We ran RPBE//rev-vdW-DF2 on the bond scission step SiH4* → SiH3* + H* on the Co/Si-terminated (100) facet of CoSi decorated with Co adatoms at 20.5 nm⁻² (1.17 nm² cell) (remark: the barrier may be too low, as DFT didn't follow the whole path; the clean surface's value is doubtful) and found that its transition-state energy relative to that on the clean surface, both referenced to the gas phase is -0.60 eV.
When the gas-phase dissociative electron attachment e⁻ + SnMe3(OMe) → SnMe3⁻ + OCH3 is calculated with PBE0-D3(BJ)//ωB97X-D3(BJ) (remark: not checked against measurements), the minimum energy thermochemically required for the reaction at 0 K is 1.83 eV.
When N(CH3)2/TiN(100), N/Ti-terminated surface (1.07 nm² cell) is calculated with optB88-vdW//rev-vdW-DF2 (remark: not checked against measurements; the surface itself rearranges; a forced packing, past saturation), the adsorbate formation energy, averaged over all adsorbates at 7.5/nm², with respect to CH4(g), NH3(g) and H2(g) is 2.57 eV.
We ran PBEsol on scandium-doped tetragonal ZrO2 (space group P42/nmc) with Sc on 6.25% of its cation sites and compensating vacancies on 1.56% of its O sites (clamped to the polar phase's (001) plane at -3% biaxial strain, in its own lowest orientation, one quasi-random Zr30Sc2O63 cell) (remark: not checked against measurements) and found that its calculated band gap E_g (counting any defect levels) is 3.89 eV.
When B occupying a Si site at the coincidence-site-lattice Σ5 (310)[001] symmetric tilt boundary in fluorite CoSi2 (substituting on the most open Si site, one solute atom per 0.89 nm²) is calculated with r2SCAN (remark: not checked against measurements), the segregation energy relative to a substitutional site in bulk CoSi2 (negative = favorable segregation) is -1.00 eV.
When the gas-phase reaction ZnMe2(thf) → ZnMe2 + THF (thf: tetrahydrofuran) is calculated with ωB97M(2)//PBE0-D3(BJ) (remark: not checked against measurements), the BDE_298 is 29.1 kJ mol⁻¹.
When a chromium interstitial (Cr_i) in ceria (CeO2) is calculated with r2SCAN with HSE06 band edges (remark: a lower state may be missing; less sure for a partly filled d or f shell; r2SCAN misplaces the host's 4f levels; an unsure finite-size correction; the host's gap may be too narrow), the (5+/4+) charge transition level above the VBM is 0.61 eV, the (5+/4+) charge transition level below the CBM is 3.02 eV, the (4+/3+) charge transition level above the VBM is 1.53 eV and the (4+/3+) charge transition level below the CBM is 2.10 eV.
We ran r2SCAN ΔSCF on r2SCAN+rVV10 geometries on a Cl atom (bonded to Ru of the surface) of intact adsorbed SOCl2 on bare RuAl(110) (coverage 1.00 per nm²) (remark: its lab check passed, but had no case like this; partly dissociated, with a bond stretched by over 18%; at best metastable, as a reacted form is lower) and found that its Cl 2p3/2 core-level binding energy relative to E_F (calibrated against one experimental peak) is 197.77 eV.
We ran transition-state theory on optB88-vdW//r2SCAN+rVV10 on the reaction [CHO2]* + HfCl4 → Cl* + [CHO2]HfCl3 at a full inhibitor layer of HCOOH (bound by HCOOH + NH2* → CHO2* + NH3; 4.3 per nm²), less one molecule per cell, on amorphous Si3N4 with 4.3 NH2 and 4.3 NH per 100 Å² of surface (1.16 nm² cell, gas at 10 Pa) (remark: not checked against measurements; an unconfirmed saddle; its edge-sharing tetrahedra may be unusually reactive; one patch of a glass that a learned potential made; the slab has a lower form; with estimated vibrations) and found that its Arrhenius activation energy of the reaction from the adsorbed state at 250 °C is 1.31 eV, its log10 of the first-order rate constant for reaction of the adsorbed species, in s⁻¹, at 250 °C is 0.5, its log10 of the back-reaction rate constant in s⁻¹ at 250 °C is 7.1 and its log10 of the reactive sticking probability at 250 °C is -2.7.
When w-ZnO with 8.33% Y and 4.17% compensating vacancies on the cation sublattice (stress-free, one quasi-random Zn42Y4O48 cell, single domain) is calculated with PBEsol (remark: the same calculation in r2SCAN+rVV10 missed its lab check; uncertain, as one strain is very soft; functionals disagree widely), the piezoelectric strain constant d33 is 13.5 pm/V.
When an In atom (neighbours O at 2.07, 2.09, 2.10 and 2.23 Å; H at 1.95 Å; nearest metal In at 3.11 Å; 1.95 Å from the defect) at interstitial H (charge -1; as H on metal; nearest metals In at 2.0 Å, In at 2.0 Å, Zn at 2.8 Å, In at 2.9 Å and In at 3.8 Å) in amorphous InZnO_x (In/Zn = 1/1) is calculated with HSE06 on r2SCAN geometries (remark: such values missed their lab check, which had only other elements; a learned potential made the glass; usually not the lowest form at this charge), the quadrupole coupling constant C_Q of ¹¹⁵In is -162 MHz and the η_Q is 0.71.
We ran rev-vdW-DF2 on an ordered monolayer of the carboxylic acid C12H24O2 (R-COOH → RCOO* + ½ H2, R = undecyl) on clean Cu(111) (4.55 molecules per nm², 1 per cell) (remark: this kind of calculation missed its lab check; such changes were mostly too negative) and found that its ΔWF upon coating is -1.07 eV.
We ran ωB97M-V/SMD//B3LYP-D4 on the third intermediate in the aqueous cleavage of the Ge-O bond of Ge(OH)F2-OGe(OH)3 (a cluster model of GeO2) by H3PO4 (3 further explicit waters, etchant at 1 mol/L, associative path; at this point: adduct) and found that its Ge-O Wiberg bond order (bond to the leaving group) is 0.38, its net atomic charge of the germanium centre from intrinsic atomic orbitals is 1.78 e and its intrinsic atomic orbital (IAO) charge of the departing oxygen is -0.78 e.
When the etch step *AlF + HF(g) → *AlF-F + H (on 1 O) (HF splitting its H-F bond) on a-Al2O3 (7.2 F/nm²) (at a site with one Al that starts bonded to F at 1.78, O at 1.80, O at 1.88, O at 1.88 and O at 1.88 Å, 1.11 nm² cell) is calculated with r2SCAN+rVV10 (remark: one patch of a glass that a learned potential made; one site of one small amorphous model; the surface is metastable, as it has a lower form), the calculated thin-slab energy gap before the reaction step, taking surface states into account is 4.48 eV and the calculated E_gap (thin slab, incl. surface states, TS) is 4.50 eV.
We ran r2SCAN on an O atom (bonded to 2 In and 2 Ga; 3.60 Å from the defect) at an O vacancy holding two H (charge 0; as two H on metals; the missing O was bonded to 2 In, 1 Ga and 1 Zn; nearest metals Ga at 2.0 Å, In at 2.4 Å, Zn at 2.4 Å, In at 2.5 Å and In at 3.2 Å) in a-InGaZnO (In:Ga:Zn = 4:1:1) (remark: such values missed their lab check; a learned potential made the glass) and found that its ¹⁷O quadrupole coupling C_Q (eQV_zz/h) is 2.25 MHz and its η_Q is 0.67.
We ran HSE06 on V_O + N near the interface of a-Al2O3 on a-InGa3Zn2O8 (2.6 Å into the amorphous InGa3Zn2O8 from interface 1) (remark: one site in one model; this method missed its lab check) and found that its isotropic 14N hyperfine parameter at the most spin-polarized atom in charge state +2 is 40.0 MHz.
When zinc on the indium site (ZnIn) in IGZO [#10] (Ga and Zn ordered in rows, charge 0, spin 1/2, on the In site with 6 O at a mean 2.19 Å, about C2h symmetry, nucleus: O with 2 Ga at 1.90 Å and 1 Zn at 2.00 Å, 3.01 Å from the atom with the most spin, mean of 4 alike) is calculated with PBEsol on HSE06 geometries, the isotropic ¹⁷O hyperfine constant A_iso is -1.19 MHz, the uniaxial hyperfine constant b of the oxygen-17 nucleus (A∥ = a + 2b) is -3.79 MHz, the electric quadrupole interaction constant eQV_zz/h of O-17 is 4.89 MHz and the atomic spin population (Voronoi partitioning) is 0.023 electrons.
We ran RPBE//r2SCAN+rVV10 on the reaction AsH3(g) + H* → AsH2* + H2(g) (exchange with a surface group; the two bonds swap partners) at a surface Ge atom on H-covered Ge(111) (1.25 nm² cell) (remark: not checked against measurements) and found that its pre-reaction adsorption energy, negative when bound is 0.12 eV, its reaction energy from separated reactants to separated products is -0.28 eV, its reaction energy ΔE, separated reactants → adsorbed products (before desorption) is -0.28 eV and its energy cost of desorbing the gaseous product from the surface is 0.00 eV.
We ran RPBE ΔSCF on r2SCAN+rVV10 geometries on a C atom (in C2H6N; bonded to 3 H and N; one of 2 alike) of the adsorbed product of the step SiMe3* → SiMe2* + Me* (earlier: SiMe3(NMe2) dissociates at its bond to NMe2) on clean W(110) (coverage 0.88 per nm²) (remark: not checked against measurements; the product may have lower forms) and found that its C 1s BE shift from C attached to 3 H and one N in TMSDMA vapor, after addition of the adsorbate-free substrate's work function is -1.08 eV.
When the intermediate in the aqueous cleavage of the Si-N bond of Si(NH2)3-N(SiH3)2 (a cluster model of silicon nitride) by HO2⁻ (keeping its O-O bond) (3 further explicit waters, etchant at 1 mol/L, associative path; at this point: adduct) is calculated with B3LYP-D4/C-PCM, the length of the Si–N bond to the leaving group is 1.797 angstrom, the new-bond length d(Si–O) is 1.910 angstrom and the ∠(new bond, bond to LG) is 89 °.
When the etch step (*Si)3Si(CH3) + HF(g) → (*Si)3SiF + CH4(g) (HF replacing CH3) on Si(111), with one CH3 on each top Si atom (1.15 nm² cell) is calculated with r2SCAN+rVV10 (remark: its k-points omit Γ, so the gap may be too wide), the lowest unoccupied orbital energy ε_LUMO of the slab relative to E_vac (post-step, any volatile product removed) is -2.92 eV.
When the gas-phase dissociation WO2Et2⁺ (rearranged) → WO2Et⁺ + C2H5 is calculated with ωB97M-V//ωB97X-D3(BJ) (remark: not checked against measurements), the dissociation energy at 0 K is 2.03 eV.
We ran RPBE-D3//r2SCAN+rVV10 on SiCl4 adsorbed on hydroxylated tetragonal SrTiO3(001), SrO-ended, with 3.3 OH that bridge two Sr and 3.3 lattice OH per nm² (coverage 0.83 per nm², intact) (remark: not checked against measurements; the real surface's reconstruction is left out; the surface is metastable, as it has a lower form; at best metastable, as a reacted form is lower in r2SCAN+rVV10; a bond of the surface opens) and found that its E_ads (negative for stable adsorption) is -2.25 eV.
When Bi on Zr's site in monoclinic ZrO2 [P21/c] (with the pure elements as reservoirs) is calculated with HSE06 (remark: a hybrid suits this metal reservoir poorly; not checked against measurements), the defect formation energy at mid-gap is 8.36 eV, the most stable charge state with the Fermi level at midgap is -1 e, the ΔE_f(q = +1) with the Fermi energy at the VBM is 7.00 eV and the ΔE_f(q = -1) with the Fermi energy at the VBM is 10.99 eV.